First-principles data

r²SCAN+D3(BJ) gives a two-dimensional crystal of rhombohedral Sb₂Se₃ (#166) (3 layers thick) an energy of cleavage of 0.33 J/m^2. DFT-PBEsol predicts that Ge3Si11 (Imm2) has a lattice parameter a of 3.876 Å, a cell length b of 3.876 Å and a c of 38.31 Å. DFT-PBE gives a TaWSi₄(100) slab (#12) (slab thickness = 16.0 Å) an E_vac − E_F of 4.26 eV. DFT (LDA) predicts that Al replacing Cd (Al_Cd) (next to 1 S and 3 Se) in CdZnSSe (#156) (1/8 substitution) (remark: doubtful: it includes the strain energy of another functional's geometry) has a substitution energy E_sub of -0.11 eV. DFT-r2SCAN gives B3C6PN2 (P1) a reciprocal of the direction-averaged inverse hole effective mass of 0.359 m_0 and a highest zone-center phonon frequency of the computed cell of 1177 1/cm. DFT-PBE predicts that alpha-cristobalite SiO2 (P41212) has a density of 2.165 g/cc, an average nearest-neighbor distance of 1.625 Å, a lattice parameter a of 5.092 Å and a mean interatomic distance between silicon and its 4 nearest neighbouring atoms of 1.625 Å. When it is measured, the density is 2.3 g/cm³ (cristobalite, tetragonal) and a = 4.971, c = 6.928 Å (α-cristobalite). PET-MAD-S 1.6 (machine-learned potential) gives an InGaP₂(112̄0) slab (#156) (slab thickness = 4.0 Å) a specific surface energy of 0.57 J/m^2. LAK gives a ZnSn₂O₅(001) slab (#63) (slab thickness = 5.2 Å) a conduction band minimum below the vacuum level of 6.01 eV. PW91 predicts that a Ni₂In₃(101̄0) slab (#164) (slab thickness = 11.5 Å) has a DOS within ~0.2 eV of E_F of 0.518 states/eV per atom. DFT-PBEsol predicts that WC (#63) has a DOS within ~0.2 eV of E_F of 0.424 states/eV per atom and an average Fermi velocity of 7.115 10⁵ m/s. SevenNet-l3i5 (machine-learned potential) predicts that a NiAs-type CrSb(101̄0) slab (slab thickness = 10.3 Å) has a specific surface energy of 0.97 J/m^2. DFT-r2SCAN predicts that an In₃Al₂As₅(100) slab (#44) (slab thickness = 4.2 Å) has an ionization potential (IP) of 5.56 eV.